First-principles data

compound  symmetry  case  method  semilocal ionisation energy [eV]  semilocal electron affinity [eV]
AgMgInSe3  C2221  (130) surface  r²SCAN  5.91  4.72